First-principles data

DFT-HSE06 run on orthorhombic intermetallic Ti₂V₄Pd₃ (#42) (remark: doubtful: it includes the strain energy of another functional's geometry) finished: E_f = -0.2 eV per atom
DFT-HSE06 run on tetragonal intermetallic SrIn₈ (#139) (remark: doubtful: it includes the strain energy of another functional's geometry) finished: E_f = -0.2 eV per atom
PET-OMat-S (machine-learned potential) run on triclinic cesium copper nickel arsenide (Cs₄CuNi₃As₄) (#1) finished: E_f = -0.3 eV per atom
r2SCAN+D3(BJ) run on monoclinic VSCl (#12), sheet, 1L finished: E_f = -1.4 eV per atom
DFT-HSE06 run on cubic intermetallic Ta₃Mo₁₃ (#221) finished: E_f = -0.1 eV per atom
DFT (LDA) run on monoclinic intermetallic PdCu₄ (#12) (remark: doubtful: it includes the strain energy of another functional's geometry) finished: E_f = -0.1 eV per atom
optPBE-vdW run on La2AsSe (C2/c) (remark: doubtful: it includes the strain energy of another functional's geometry) finished: E_f = -1.9 eV per atom
MACE-MPA-0+D3(BJ) (machine-learned potential) run on SrRu2O6 (P-31m) finished: E_f = -1.6 eV per atom